Simulation summary

clean GaAs(111)B-2×2, neutral Cd atom on Ga's site, 1.66 nm² cell
functional: r2SCAN+rVV10
remark: this method missed its lab check
subsurface segregation energy from layer 6 to layer 2, negative if favored: -0.15 eV
layer-6-to-layer-4 segregation energy, negative values favour segregation: -0.09 eV